Simulation summary

1. Cs₃Sc₇Zr₃S₁₅ (cesium scandium zirconium sulfide) in Cm: r2SCAN E_form -2.03 eV/atom
2. Rb₄Ca₃WO₈ (rubidium calcium tungsten oxide) in P6₃/mmc: HSE06 calculated E_g 3.63 eV
3. O₆SU in P2₁/c: r2SCAN+rVV10 calculated E_g 2.42 eV
4. Hf3ZrC3N in R3m: r2SCAN magnetic moment 0.00 μ_B/atom
5. LuCoP (lutetium cobalt phosphide) in Pnma: r2SCAN bulk modulus K 145 GPa
6. CsSc₆Te₈ (cesium scandium telluride) in P2/m: r2SCAN average volume per atom 32.8 Å³ per atom
7. F₂₀O₄SiTe₄ in I-4, (2 1 1) surface plane: r2SCAN+rVV10 surface energy σ 0.09 J m-2
8. Mo₂O₁₂OsSr₂Tl in C2/c: r2SCAN average volume per atom 15.5 Å³ per atom
9. Li₂VF₆ (lithium vanadium fluoride) in P-1: r2SCAN+rVV10 calculated density 3.28 g/cm^3, formation energy ΔE_cp relative to the most competing phases 41 meV/atom, E_coh per atom 4.70 eV/atom
10. intermetallic WRe₂Co in Cmcm: r2SCAN (remark: the magnetic order is undecided) magnetic moment 0.23 μ_B/atom
11. Be₆Ge₅P₁₂Pb in P1, (1 -1 0) surface plane: r2SCAN (remark: may be polar) surface energy σ 1.03 J m-2
12. Cd₃₀InRuSe₈Te₂₄ in Cmm2: r2SCAN+rVV10 average volume per atom 32.8 Å³ per atom